Simulation summary

Task: estimate the rev-vdW-DF2 result for a single boron atom substituted into the iridium lattice 4.4 Å beneath the (111) face (B moves off-site on relaxation).
Answer: vertical position of B above the clean surface's outermost atoms -5.09 Å, B off-centering distance 1.25 Å, d_min(B–Ir) 2.07 Å, Bader effective charge of B 0.42 e and maximum host-atom displacement 0.08 Å